Simulation summary

Q: What does DFT-r2SCAN give for the Ti-Ti pair (Ti on Rh's site) in Rh (Fm-3m) (108-site supercell, 2.89 Å apart, on lattice sites 2.69 Å apart, sharing 4 host neighbours) (remark: this method missed its lab check on indium's pairs in Cu and Ag; the interaction reaches far, so further shells and periodic images may matter)?
A: The pair binding energy (positive when binding is favorable) is -0.390 eV.

Task: estimate the HSE06 ΔSCF on r2SCAN+rVV10 geometries result for an N atom (in C4H13N2Si; bonded to 2 C and Si) of the adsorbed product of the step O-H* + SiH(NMe2)3 → O-SiH(NMe2)2* + HNMe2 on hydroxylated bixbyite In2O3(111), with 3.4 bridging OH per nm² (coverage 0.56 per nm²) (remark: its lab check passed, but had no case like this; the product may have lower forms).
Answer: N 1s binding energy (referenced to the vacuum level of the adsorbate-free surface, calibrated to one measured line) 403.23 eV

Q: What does LC-ωPBE-D3(BJ)/SMD//B3LYP-D4 with no outer waters give for the aqueous equilibrium [Ge(OH)5]⁻ + C3H6O3 ⇌ [Ge(C3H4O3)(OH)3]⁻ + 2 H2O (ligand, in any protonation state: L-lactate) (remark: not checked against measurements, and ωB97M-V/SMD's mean absolute error on binding constants is 9.3 log units)?
A: The common logarithm of the reaction equilibrium constant at 25 °C is 12.3.

Task: estimate the r2SCAN ΔSCF on r2SCAN+rVV10 geometries result for a Sb atom (in HIOSb; bonded to O and I, and to O of the surface) of the adsorbed product of the step O-SbI2* + H2O → O-SbI(OH)* + HI (earlier: SbI3 binds at O-H and loses I as HI) on α-cristobalite SiO2(101) surface with 4.9 single silanol groups per nm² (adsorption density 0.61 nm⁻²) (remark: its lab check passed, but had no case like this; its calibration, in a metal, may not carry over; the product may have lower forms; less sure, as electrons probably drifted into a level that the hole pulls down).
Answer: Sb 3d5/2 binding energy (referenced to the vacuum level of the adsorbate-free surface, calibrated to one measured line) 536.82 eV

Q: What does TASK on r2SCAN geometries give for R3m InGaZnO4 with 11.1% of the Zn atoms replaced by B (1.4×10²¹ cm⁻³) (ordered uncharged dopants of point symmetry m, crystal with separate gallium and zinc layers, r2SCAN-optimized lattice of the undoped material, spin-orbit effects ignored) (remark: the same calculation in HSE06 missed its lab check; another form is close in energy, and other methods may prefer it)?
A: The optical effective mass along the c axis (undoped host, rigid bands, same electron concentration) is 0.557 m_0 and the Drude effective mass transverse to the c axis of the dopant-free host with the same number of electrons in rigid bands is 0.444 m_0.

Task: estimate the LAK on r2SCAN geometries result for an O atom (neighbours Ga at 1.93 Å (which has 5 O), In at 2.11 Å (5 O), Ga at 2.15 Å (5 O); 2.47 Å from the defect) at an O vacancy with one H 4.2 Å away (charge 0; as H on metal; the missing O was bonded to 2 In and 1 Ga; the metals nearest to the vacant site are Ga at 1.9 Å, Zn at 1.9 Å, Zn at 2.3 Å, In at 3.1 Å and Ga at 3.8 Å) in amorphous In-Ga-Zn oxide (In:Ga:Zn = 1:3:2) (remark: a learned potential made the glass; this form is never the stable one in HSE06).
Answer: s contribution to the local spin moment in the PAW sphere 0.003 electrons and spin-up minus spin-down p occupancy of the atom's PAW sphere 0.029 electrons

Task: estimate the DFT-r2SCAN result for an In atom (neighbours O at 2.01, 2.10, 2.11 and 2.21 Å; H at 1.75 Å; nearest metal In at 3.16 Å; 1.75 Å from the defect) at an O vacancy holding two H (charge 0; as two H on metals; the missing O was bonded to 3 In and 1 Ga; nearest metals In at 2.1 Å, Ga at 2.2 Å, In at 2.4 Å, In at 2.4 Å and Ga at 3.7 Å) in In-Ga-Zn oxide (amorphous, 3:2:1 metal atomic ratio) (remark: such values missed their lab check, which had only other elements; a learned potential made the glass).
Answer: ¹¹⁵In nuclear quadrupole coupling constant (C_Q) -175 MHz and electric-field-gradient (EFG) asymmetry η 0.07

Task: estimate the RPBE//rev-vdW-DF2 result for the reaction CH2N* → CH2* + N* on Al-terminated D023-ZrAl3(110) (remark: not checked against measurements).
Answer: ΔE_rxn (species adsorbed separately) -0.64 eV

Q: What does DFT-HSE06 give for a Zn-on-Al substitution paired with a N vacancy in AlN (charge +1, spin 1/2, about Cs symmetry, nucleus: N with 4 Al at 1.84 to 1.92 Å, 1.84 Å from the atom with the most spin, mean of 2 alike)?
A: The site-projected net spin of p character (PAW sphere) is 0.015 electrons.

Task: estimate the r2SCAN+rVV10 result for a surface O atom (bonded to 2 Zn, and to Sn of the adsorbate; 0.2 Å above the adsorbate-free surface's top heavy atom) beside the adsorbed product of the step O-H* + SnMe(NMe2)3 → O-SnMe(NMe2)2* + HNMe2 on hydroxylated wurtzite ZnO(0001), with 5.6 bridging OH per nm² (coverage 0.92 per nm²) (remark: the slab has an unscreened polarization field; the product may have lower forms).
Answer: d_min(O–Zn) 1.98 Å, longest O-Zn bond distance 2.18 Å and O–Sn bond length to the adsorbate 2.00 Å

Q: What does RPBE//rev-vdW-DF2 give for the reaction SiH3CH3* → CH3* + SiH3* on Si-terminated tetragonal MoSi2(112) precovered with 12.1 O per nm² (1.24 nm² cell) (remark: the layer has a lower arrangement that the search missed; the surface itself rearranges; may include a further rebuilding of the surface; only an estimate, as no saddle converged)?
A: The E_TS − E(gas-phase reactant) is 1.73 eV.

Task: estimate the DFT-HSE06 result for an O-on-As substitution paired with a Si-on-Al substitution in AlAs (lowest formation energy configuration for each q) (remark: not checked against measurements).
Answer: lowest diagonal component of the elastic dipole tensor in its principal axes, for charge state +1 and a Fermi level at the valence band edge (positive if it swells the crystal) -17.4 eV, second-largest principal value of the elastic dipole tensor P_ij at q = +1 with the Fermi level at the valence band edge (positive sign for expansion) -17.4 eV and P_max(q = +1, E_F = E_VBM), largest eigenvalue of the elastic dipole tensor (positive = expansion) 0.6 eV

Task: estimate the DFT-HSE06 result for a La-on-Zr substitution paired with a La-on-Zr substitution in zircon-type ZrSiO4 (charge +2, spin 2, about C2 symmetry, nucleus: O with 1 Si at 1.66 Å, 1 Zr at 2.15 Å and 1 La at 2.73 Å, 5.14 Å from the atom with the most spin, mean of 2 alike) (remark: the defect's images may have set the spin's place).
Answer: site-projected net spin of p character (PAW sphere) 0.426 electrons

Task: estimate the DFT-HSE06 result for antisite N on the B sublattice paired with an O-on-N substitution in h-BN (#194) (at the measured lattice, charge 0, spin 1/2, about Cs symmetry, nucleus: N with 1 N at 1.39 Å and 2 B at 1.44 to 1.48 Å, 1.39 Å from the atom with the most spin, mean of 2 alike).
Answer: ¹⁴N principal hyperfine coupling constant (smallest in magnitude) 4.26 MHz, ¹⁴N A-tensor eigenvalue of intermediate magnitude -5.45 MHz, ¹⁴N hyperfine A-tensor eigenvalue with the largest absolute value -6.41 MHz and core-polarization contribution to the ¹⁴N isotropic hyperfine coupling constant -2.39 MHz

Q: What does ωB97X-D3(BJ) give for the transition state of the gas-phase protolysis TiCl3I + HI → TiCl2I2 + HCl (singlet path)?
A: The modulus of the imaginary frequency ω‡ is 584 cm⁻¹ and the q_Hirshfeld (first reactant fragment) is -0.05 e.

Task: estimate the RPBE//rev-vdW-DF2 result for the reaction Ir(C2H4)2(acac)(g) + 9/4 CH3OH(g) → Ir(s) + 2 CH2CO(g) + 9/4 CO(g) + 5 CH4(g) (acac: acetylacetonate) (remark: this method missed its lab check, putting depositions too far uphill).
Answer: ZPE-uncorrected reaction energy (electronic energies only) -0.55 eV, Gibbs reaction energy at 200 °C, all gases at 1 bar each -5.39 eV, Gibbs reaction energy at 300 °C, all gases at 1 bar each -6.27 eV and Gibbs reaction energy at 400 °C, all gases at 1 bar each -7.13 eV

Task: estimate the RPBE//r2SCAN+rVV10 result for the reaction GaCl3(CH3CN)* + CH3CN(g) → GaCl3(CH3CN)2* at a top Ga atom (originally bonded to 3 O) on bare beta-Ga2O3(010) (1.37 nm^2 surface supercell) (remark: not checked against measurements; a state may be metastable; the surface is metastable, as it has a lower form).
Answer: ligand-uptake reaction energy 0.39 eV

Task: estimate the ωB97M-V/SMD//B3LYP-D4 result for the breaking of the Si–H bond in SiH2(OH)-H by aqueous OH⁻ (3 extra explicit H2O, [etchant] = 1 M, associative pathway) (remark: this method missed its lab check; the change with temperature is unreliable).
Answer: overall free-energy barrier ΔG‡ (80 °C, largest climb from the reactants or any earlier minimum) 57.5 kJ/mol and per-bond log10 TST rate (rate in s⁻¹) for 1 M etchant at T = 80 °C 4.4

Task: estimate the RPBE-D3(0) on r2SCAN+rVV10 geometries result for one CO molecule on suspended graphene containing a single-ring six-atom hole (remark: r2SCAN+rVV10 missed its lab check on the few such cases measured; one such state, which may not be the lowest).
Answer: energy relative to the free gas, dissociated and chemisorbed -4.53 eV

Task: estimate the transition-state theory on r2SCAN+rVV10 result for the etch step *Ta + *Br → TaBr(g) (the Ta is an adatom, and takes Br from the terrace) on Ta(110) with 0.8×10¹⁴ cm⁻² Br adsorbed on the terrace (1.23 nm^2 surface supercell) (remark: not checked against measurements; a higher saddle may lie on the way; the products lie above the transition state).
Answer: log10(k/s⁻¹) for barrier crossing at 25 °C 5.3, log10(k/s⁻¹) for barrier crossing at 250 °C 8.4 and log10(k/s⁻¹) for barrier crossing at 600 °C 10.0

Q: What does ωB97M-V/SMD//B3LYP-D4 give for the wet-etch step in which aqueous NH2O⁻ breaks the SiHF-Si bond on a Si(100)-like edge of the H-capped Si10 cage (3 extra explicit H2O, [etchant] = 1 M, associative pathway) (remark: this method missed its lab check; another path, with a much lower barrier, may be taken instead)?
A: The gas-phase electronic energy component of the Gibbs free energy of activation at 25 °C is 65.7 kJ/mol, the solvation contribution to the Gibbs free energy of activation (implicit solvent, 25 °C) is -6.1 kJ/mol, the ΔZPVE term in ΔG‡ (25 °C) is -7.4 kJ/mol, the finite-temperature enthalpy correction to the Gibbs free energy barrier (without ZPVE) at 25 °C is -2.5 kJ/mol and the entropy correction (-TΔS) to the Gibbs activation energy at 25 °C is 4.2 kJ/mol.

Task: estimate the ωB97M-V/SMD//B3LYP-D4 result for the transition state in the aqueous cleavage of the Si-Si bond of SiH(SiH3)2-SiH3 (a cluster model of silicon) by water (1 further explicit water, in pure water, direct path with no adduct; at this point: Si-O forms, Si-Si breaks and H transfer) (remark: a structure keeps a stray imaginary mode).
Answer: Si–Si(leaving group) Wiberg bond index 0.27, IAO net charge q(Si) of the central atom 0.52 e, charge of the departing Si atom in the intrinsic atomic orbital basis -0.18 e and Wiberg bond index (WBI) for the incipient Si–O bond 0.54

Task: estimate the r2SCAN + T-matrix and Boltzmann transport result for Ge on Te's site in ZnTe (F-43m) (charge -2, no free-carrier scattering, 1e20 defects/cm³) (remark: this method missed its lab check on dopants that give free carriers; the defect's scattering is probably a little low; the change in the bonds probably reaches beyond the atoms calculated).
Answer: lattice contribution to the thermal conductivity at 200 K 22.3 W/(m·K), lattice contribution to the thermal conductivity at 400 K 11.1 W/(m·K) and lattice contribution to the thermal conductivity at 600 K 7.00 W/(m·K)

Q: What does HISS give for a single arsenic vacancy near the interface of fully strained In0.5Ga0.5As on (001)-oriented InP (9.6 Å into In0.5Ga0.5As from interface 2, local environment 2 Ga + 2 In) (remark: one site in one model; one charge is only metastable; not converged with the cell's size; the same calculation in HSE06 missed its lab check)?
A: The +1/-1 CTL relative to the In0.5Ga0.5As VBM is 0.97 eV, the 0/-1 CTL relative to the In0.5Ga0.5As VBM is 0.95 eV and the -1/-2 CTL relative to the In0.5Ga0.5As VBM is 1.41 eV.

Task: estimate the DLPNO-CCSD(T)/CBS//B3LYP-D4 plus ωB97M-V/SMD solvation result for Si-P bond breaking in the cluster SiF3-PH2, modelling phosphorus-doped silicon, by HF2⁻ in aqueous solution (3 extra explicit H2O, [etchant] = 1 M, associative pathway) (remark: this method missed its lab check; the change with temperature is unreliable; rough, as its top isn't a saddle).
Answer: per-bond log10 TST rate (rate in s⁻¹) for 1 M etchant at T = 80 °C 6.1

Q: What does ωB97M-V//ωB97X-D3(BJ) give for the insertion channel of the gas-phase SiF2 + Ti(CH3)Cl3 reaction leading to Ti(SiClF2)(CH3)Cl2 (remark: this method missed its lab check on transition metals' reaction enthalpies)?
A: The 298 K reaction enthalpy is -41.2 kJ/mol, the free enthalpy of reaction Δ_rG at 100 °C and 1 bar is 19.6 kJ/mol, the free enthalpy of reaction Δ_rG at 200 °C and 1 bar is 37.1 kJ/mol, the free enthalpy of reaction Δ_rG at 300 °C and 1 bar is 54.6 kJ/mol and the free enthalpy of reaction Δ_rG at 400 °C and 1 bar is 72.0 kJ/mol.

Q: What does HSE06 (partly with r2SCAN force constants) + T-matrix and Boltzmann transport give for an As interstitial defect in alpha-BeO (defects of charge +3 at 1×10²⁰ cm⁻³, no scattering by free electrons or holes, mean over crystal directions) (remark: the same calculation in r2SCAN missed its lab check on dopants that give free carriers; the defect's scattering is probably a little low)?
A: The lattice thermal conductivity κ_L at 300 K with the defect modeled as a massless force-constant perturbation is 126 W/(m·K).

Task: estimate the HISS result for a Mn-on-Sn substitution in rutile SnO2 (net magnetization 4 μB (q = +1), 3 μB (q = 0)) (remark: such values missed their lab check).
Answer: reorganization energy in charge state +1, from the optimized geometry of charge state 0 1.24 eV, Huang–Rhys factor in charge state +1, starting from the geometry of charge state 0 36, accepting-mode phonon energy ħΩ for charge state +1, along the +1/0 configuration coordinate 29 meV, reorganization energy in charge state 0, from the optimized geometry of charge state +1 1.32 eV, Huang–Rhys factor in charge state 0, starting from the geometry of charge state +1 36 and accepting-mode phonon energy ħΩ for charge state 0, along the +1/0 configuration coordinate 32 meV

Task: estimate the r2SCAN with a full core hole result for an O atom (neighbours Zn at 1.93 Å (which has 4 O), Zn at 1.97 Å (4 O), Zn at 1.97 Å (4 O), In at 2.20 Å (5 O); 2.74 Å from the defect) at an O vacancy (charge 0; the missing O was bonded to 2 In and 2 Zn; nearest metals Zn at 1.7 Å, In at 2.1 Å, In at 2.1 Å, Zn at 2.7 Å and Zn at 3.3 Å) in amorphous In-Zn oxide (In:Zn = 1:2) (remark: such values missed their lab check; a learned potential made the glass; it may ionize in a larger cell).
Answer: O K-edge NEXAFS onset shift referenced to the same atom without the defect -0.47 eV and O K-edge absorption centroid shift relative to the same atom without the defect -0.18 eV

Q: What does LAK on r2SCAN geometries give for a Zn atom (bonded to 4 O at 1.90 to 2.13 Å) in In-Ga-Zn oxide (amorphous, 1:3:6 metal atomic ratio) (defect-free quenched configuration #6) (remark: such values missed their lab check; a learned potential made the glass)?
A: The QCC C_Q for Zn-67 is -25.0 MHz.

Q: What does r2SCAN+rVV10 give for the band of the wag of NH2 bonded to Hf and Si (mixed with the twist of NH2 bonded to Hf and Si; the highest in wavenumber of 3 such; one mode per cell) at the reacting site before the step N-H* + N-HfCl3* → (N)2HfCl2* + HCl (earlier: HfCl4 binds at N-H and loses Cl as HCl) on (0001) face of beta-Si3N4 carrying 6.0 NH2 sites and 6.0 NH sites per nm² (supercell cross-section 1.5 nm²) (remark: such values missed their lab check in r2SCAN+rVV10)?
A: The harmonic vibrational frequency is 949 cm⁻¹.

Q: What does HSE06-D3(BJ)//r2SCAN+rVV10 give for the reaction Ba(CH3)2* → Ba vacancy + Ba(CH3)2(g) at a top Ba atom (originally bonded to 7 F) on BaF2(111) (1.48 nm² cell) (remark: not checked against measurements)?
A: The ΔE_des of the etch product is 5.38 eV.